First-principles data

* the gas-phase dissociative ionization e⁻ + SnBrI3 → SnI3⁺ + Br + 2 e⁻: PBE0-D3(BJ)//ωB97X-D3(BJ) (remark: not checked against measurements) thermochemical threshold energy at 0 K 10.54 eV
* AlSb [F-43m], Sn on Al's site, charge +1, no free-carrier scattering: r²SCAN + T-matrix and Boltzmann transport (remark: this method missed its lab check on dopants that give free carriers; the defect's scattering is probably a little low) threshold defect concentration (lowering the lattice thermal conductivity at 300 K by 10%) 6.7e+18 cm⁻³, threshold defect concentration (lowering the lattice thermal conductivity at 300 K by 50%) 9.7e+19 cm⁻³
* amorphous SiO$_2$ with 4.1 OH/nm², reaction O-[C4H12NSi]* + HfCp(OMe)3 → O-Hf(C5H5)(OMe)2* + [C4H12NSi]OMe (HfCp(OMe)3 = (cyclopentadienyl)trimethoxohafnium) at a full inhibitor layer of bis(dimethylamino)dimethylsilane (bound by SiMe2(NMe2)2 + H* → SiC4H12N* + C2H7N; 2.1 per nm²), in-plane cell area 1.45 nm²: r²SCAN+rVV10 (remark: an unconfirmed saddle; one patch of a glass that a learned potential made; the slab has a lower form) reacting Si-O distance at the transition state (shorter of two) 1.78 Å, reacting Si-O distance at the transition state (longer of two) 2.09 Å, reacting Hf-O distance at the transition state (shorter of two) 2.05 Å, reacting Hf-O distance at the transition state (longer of two) 2.91 Å
* ZnInGaO$_4$ (indium gallium zinc oxide) [R3m], oxygen monovacancy (V_O), orientationally averaged, ordered configuration, Ga1In3-coordinated O site, defect charge +2, 1×10²⁰ defects per cm³, scattering by free carriers not included: HSE06 (partly with r²SCAN force constants) + T-matrix and Boltzmann transport (remark: the same calculation in r2SCAN missed its lab check on dopants that give free carriers; the defect's scattering is probably a little low; the real, disordered material conducts heat much less well; a lower structure may have been missed; this charge state may not be the stable one) lattice thermal conductivity at 200 K 34.8 W/(m K), lattice thermal conductivity at 400 K 15.6 W/(m K), lattice thermal conductivity at 600 K 10.2 W/(m K)
* wurtzite GaN with In on 16.7% of the cation sites, stress-free, one quasi-random Ga40In8N48 cell: PBEsol (remark: not checked against measurements) lattice constant a 3.241 Å, lattice constant c 5.271 Å
* bare Cu(111) vs. a-SiO$_2$ (4.1 OH/nm²), initial uptake of (cyclopentadienyl)tris(dimethylamido)hafnium after the inhibitor trimethoxy(propyl)silane (100 Pa; a full layer wherever it stays), precursor pressure of 10 Pa: transition-state theory on optB88-vdW//r²SCAN+rVV10 (no better than guessing on published processes) (remark: r2SCAN+rVV10 missed its lab check on sticking probabilities; first steps on ideal surfaces, not a film's selectivity; one patch of a glass that a learned potential made; the slab has a lower form; this approach missed its lab check on selectivity; uptake on Cu(111) may be too high) log10 of the uptake rate on Cu(111) over that on SiO2 (150 °C) -0.1, log10 of the uptake rate on Cu(111) over that on SiO2 (250 °C) 29.6, log10 of the uptake rate on Cu(111) over that on SiO2 (350 °C) 25.2
* wet-etch step in which aqueous H$_3$O⁺ hydrolyzes the Si-C bond of a SiF$_3$-CH(SiH$_3$)$_2$ cluster representing SiC or SiCO, 1 M etchant, 3 more waters treated explicitly, associative channel: PBE0-D3(BJ)/SMD//B3LYP-D4 (remark: this method missed its lab check; probably too high, as the hydronium must stay beside the bond) Gibbs energy of the reactant complex relative to the separated reactants (25 °C) 34.2 kJ/mol, Gibbs energy of the first transition state relative to the separated reactants (Si-O forms and 2 H transfers, 25 °C) 81.1 kJ/mol, Gibbs energy of the intermediate relative to the separated reactants (adduct, 25 °C) 73.6 kJ/mol, Gibbs energy of the second transition state relative to the separated reactants (Si-O forms, Si-C breaks and H transfer, 25 °C) 186.7 kJ/mol, Gibbs energy of the product complex relative to the separated reactants (25 °C) -20.8 kJ/mol
* NH$_2$* → NH* + H* on the Si-terminated C54-TiSi$_2$(111) surface: r²SCAN+rVV10//rev-vdW-DF2 (remark: the same calculation in rev-vdW-DF2 missed its lab check) activation barrier from the adsorbed reactant 1.21 eV
* free-standing HfO$_2$ slab (parent phase: monoclinic P21/c, orientation: (011), cation layers: 8), with 1 × (3 O → 2 N) substitution on each surface per 37 Å² cell: r²SCAN+rVV10 (remark: not checked against measurements) mean bond length of N bound to 3 cations (at the surface) 2.13 Å, mean Bader charge of N bound to 3 cations (at the surface) -1.72 e, mean bond length of O bound to 3 cations (at the surface) 2.12 Å, mean Bader charge of O bound to 3 cations (at the surface) -1.33 e
* a-SiCN:H (39 at.% H, Si$_{36}$N$_{22}$C$_{28}$H$_{54}$), reaction Si-C + H2 → Si-H + H-C of one molecule with one Si-C bond, for the bond with the lowest-lying transition state identified: r²SCAN+rVV10 (remark: barely checked against measurements; the glass is a bond-switching model; probably about 0.2 eV too low, to judge by coupled cluster on molecules) activation barrier (from the molecule's lowest state beside the bond) 1.86 eV
* h-boron nitride [P6$_3$/mmc], pair made of a H interstitial and the B vacancy ($\mathrm{H_{i}}$–$\mathrm{V_{B}}$), at the measured lattice, charge 0, spin 1, about C2v symmetry, nucleus: N with 3 B at 1.44 to 1.45 Å, 2.36 Å from the atom with the most spin, mean of 2 alike, the higher in isotropic coupling's size of 2 such: DD-PBE0 on HSE06 geometries isotropic ¹⁴N hyperfine coupling a 6.97 MHz, axial ¹⁴N hyperfine coupling b (A∥ = a + 2b) 1.51 MHz, net spin on the atom (in its Voronoi cell) 0.046 electrons
* amorphous Ga-Zn mixed oxide with a molar Ga-to-Zn ratio of 2:1, O atom (neighbours Ga at 1.86 Å (which has 4 O), Ga at 1.95 Å (5 O), Ga at 1.99 Å (3 O); 2.07 Å from the defect) at an O vacancy holding two H (charge 0; as two H on metals; the missing O was bonded to 3 Ga; nearest metals Ga at 1.6 Å, Ga at 2.2 Å, Ga at 3.1 Å, Zn at 3.2 Å and Ga at 3.3 Å): LAK ΔSCF on r²SCAN geometries (remark: not checked against measurements; a learned potential made the glass) core-level O 1s binding-energy shift (relative to its element's mean in the defect-free film) 0.50 eV
* an isolated pair of neutral Li and W atoms, lowest electronic state found, relative to the separate atoms: scalar-relativistic CCSD(T) (remark: not checked against measurements) interaction energy (0.4 Å apart) 694.7 eV, interaction energy (0.45 Å apart) 498.1 eV, interaction energy (0.5 Å apart) 363.8 eV, interaction energy (0.6 Å apart) 204.7 eV
* the reaction Me-amd* + O* → CH3NC(CH3)NCH2* + OH* on Ru(10-15), Me-amd: N,N'-dimethylacetamidinate: RPBE//rev-vdW-DF2 (remark: not checked against measurements) reaction energy (each species adsorbed separately) 0.25 eV
* the reactant complex of the gas-phase reaction Hf(CH3O)3Cp + cyclo[OSiH2OSiH2] → Hf(OSiH2OSiH2OCH3)(CH3O)2Cp, singlet; second reactant: a molecular model of a siloxane ring of two Si; surface modeled: silica: r²SCAN-D4//ωB97X-D3(BJ) (remark: not checked against measurements) enthalpy at 298 K relative to the separated reactants -57.0 kJ/mol
* otherwise H-covered 4H-SiC(000-1) with bilayer steps, reaction H2(g) + Cl* → H* + HCl(g) (exchange with a surface group; the two bonds swap partners) at a surface Si atom at a step's edge, a neighbouring Si bears H, 2.62 nm² cell: RPBE//r²SCAN+rVV10 (remark: not checked against measurements) adsorption energy before reaction (negative if bound) 0.01 eV, reaction energy (from the separated reactants to the separated products) 0.66 eV, reaction energy (from the separated reactants to the adsorbed products, before desorption) 0.63 eV, desorption energy of the gaseous product 0.03 eV